Simulation summary

## Ga3AlN2Sb2 (Cmm2)
DFT (PBEsol) results
average DOS within approximately ±0.2 eV of the Fermi level: 0.301 states/eV per atom

## Sn4Si3Ge3 (Cm)
SevenNet-0 (machine-learned potential) results
enthalpy of formation: 0.1 eV per atom

## Sr3Ti2SnO9 (P-3m1), uniaxially strained by -3.6% along [11-20]
evGW@r2SCAN results
computed minimum direct energy gap: 5.546 eV

## BaPdAlGa (R3m)
DFT (PBEsol) results
atomic volume: 25 Å3/atom

## Hf3SSe5 (P31m)
SCAN results
remark: doubtful: it includes the strain energy of another functional's geometry
enthalpy of formation: -1.5 eV per atom

## Ag3TeF (R3)
r2SCAN meta-GGA results
lowest q = 0 optical phonon frequency ν_opt (minus sign if imaginary): 54.54 cm^-1

## LiTaO2 (P63/mmc)
DFT-LDA results
remark: doubtful
effective mass of electrons: 2.07 mₑ

## ZrAl2 (P6/mmm)
PET-MAD-S 1.6 (machine-learned potential) results
remark: without LO-TO splitting
maximum zone-center phonon frequency (no LO-TO splitting): 399 cm^-1